{"compound": "the gas-phase dissociative ionization e⁻ + Al(vinyl)Cl2 → AlCl2 + C2H3⁺ + 2 e⁻", "method": "ωB97M-V//ωB97X-D3(BJ)", "remark": "not checked against measurements", "thermochemical threshold energy at 0 K [eV]": 12.46}
{"compound": "gas-phase dissociative electron attachment e⁻ + GeMe3(NSi2H6) → GeMe3 + NSi2H6⁻", "method": "B2GP-PLYP-D3(BJ)//ωB97X-D3(BJ)", "remark": "not checked against measurements", "thermochemical threshold energy at 0 K [eV]": 1.36}
{"compound": "gas-phase dissociative ionization e⁻ + ScH(NHMe)2 → ScH(NHMe)⁺ + NHMe + 2 e⁻", "method": "CCSD(T)//ωB97X-D3(BJ)", "remark": "not checked against measurements", "thermochemical threshold energy at 0 K [eV]": 10.26}
{"compound": "loss of Cl⁻ from SFCl on gas-phase electron attachment to leave neutral SF", "method": "r²SCAN-D4//ωB97X-D3(BJ)", "remark": "not checked against measurements", "thermochemical threshold energy at 0 K [eV]": -0.71}
{"compound": "loss of Cl⁻ from TeO₂Cl₂ on gas-phase electron attachment to leave neutral TeO₂Cl", "method": "CCSD(T)//ωB97X-D3(BJ)", "remark": "not checked against measurements", "thermochemical threshold energy at 0 K [eV]": -1.11}
{"compound": "gas-phase ion-pair dissociation e⁻ + WSF → WF⁺ + S⁻ + e⁻", "method": "PBE0-D3(BJ)//ωB97X-D3(BJ)", "remark": "not checked against measurements", "thermochemical threshold energy at 0 K [eV]": 11.62}
{"compound": "gas-phase dissociative electron attachment e⁻ + EtSH → CH2SH + CH3⁻", "system": "parent molecule: ethanethiol", "method": "ωB97M-V//ωB97X-D3(BJ)", "remark": "not checked against measurements", "thermochemical threshold energy at 0 K [eV]": 3.50}
{"compound": "gas-phase dissociative electron attachment e⁻ + 2-C4F6 → CF3CC⁻ + CF3", "system": "parent molecule: hexafluoro-2-butyne", "method": "PBE0-D3(BJ)//ωB97X-D3(BJ)", "remark": "not checked against measurements", "thermochemical threshold energy at 0 K [eV]": 1.33}
{"compound": "gas-phase dissociative electron attachment e⁻ + Si(NHMe) → Si⁻ + NHMe", "method": "PBE0-D3(BJ)//ωB97X-D3(BJ)", "remark": "not checked against measurements", "thermochemical threshold energy at 0 K [eV]": 2.66}
{"compound": "loss of H⁻ from WHCl on gas-phase electron attachment to leave neutral WCl", "method": "r²SCAN-D4//ωB97X-D3(BJ)", "remark": "not checked against measurements", "thermochemical threshold energy at 0 K [eV]": 2.28}
{"compound": "gas-phase ion-pair dissociation e⁻ + PbOF₂ → PbF₂⁺ + O⁻ + e⁻", "method": "ωB97M-V//ωB97X-D3(BJ)", "remark": "not checked against measurements; unsure, as CCSD(T) disagrees", "thermochemical threshold energy at 0 K [eV]": 10.40}
{"compound": "the gas-phase dissociative electron attachment e⁻ + VO(OH) → V(OH)⁻ + O", "method": "CCSD(T)//ωB97X-D3(BJ)", "remark": "not checked against measurements; some of this molecule's thresholds have a large triples correction", "thermochemical threshold energy at 0 K [eV]": 5.83}
{"compound": "gas-phase ion-pair formation e⁻ + RuMe → Ru⁺ + CH3⁻ + e⁻", "method": "PBE0-D3(BJ)//ωB97X-D3(BJ)", "remark": "not checked against measurements; an atom's spin-orbit lowering may be too small", "thermochemical threshold energy at 0 K [eV]": 9.61}
{"compound": "gas-phase electron-impact dissociative ionization TaO₂Br + e⁻ → O⁺ + TaOBr + 2e⁻", "method": "CCSD(T)//ωB97X-D3(BJ)", "remark": "not checked against measurements; a ground state's spin is unsure", "thermochemical threshold energy at 0 K [eV]": 20.54}
{"compound": "the gas-phase dissociative ionization e⁻ + MoCl5(SMe2) → MoCl5⁺ + Me2S + 2 e⁻", "method": "B2GP-PLYP-D3(BJ)//ωB97X-D3(BJ)", "remark": "not checked against measurements", "thermochemical threshold energy at 0 K [eV]": 9.87}
{"compound": "gas-phase dissociative electron attachment e⁻ + TiF4(OMe2) → TiF4⁻ + Me2O", "method": "PBE0-D3(BJ)//ωB97X-D3(BJ)", "remark": "not checked against measurements", "thermochemical threshold energy at 0 K [eV]": -1.00}